[PET-OMat-S (machine-learned potential)] L12 TiCo3 in Pm-3m, Ta substituting for Ti, 1 in 8: substitution energy = 0.13 eV
[r²SCAN] B4P2AsSb in Cm: lattice constant a = 11.18 Å, lattice constant b = 3.370 Å, lattice constant c = 5.869 Å
[r²SCAN] InAg3Mg2 in Cmmm, indium-site gallium, doped with 25% gallium: lattice constant a = 4.703 Å, lattice constant b = 14.10 Å, lattice constant c = 6.615 Å, mean distance from the doped site to its 14 nearest neighbours = 3.047 Å, change in volume per atom = -1.404 %
[HSE06] Mg2BaAs2(100) in I4/mmm, film thickness 12.9 Å: ionization potential = 4.12 eV
[LDA] AlZnTi2(110) in P4/mmm, film thickness 9.9 Å (remark: doubtful: it includes the strain energy of another functional's geometry): surface energy = 2.02 J/m2
[PBEsol] OsCs2O2F4 in C2/m, neutral fluorine self-interstitial, simulation box of 36 atoms (remark: doubtful: differences from other cells or methods may come from unequal k-meshes, smearings or other settings): largest spin moment on one atom = 0.170 μB
[PET-OMat-S (machine-learned potential)] Co2IrSc4 in R-3m: lowest optical phonon at the zone centre (negative if imaginary) = 117.4 cm⁻¹
[r²SCAN] LaIrGe2, (001) film, about 9 Å thick, with Ni for the outermost Ir: work function = 3.88 eV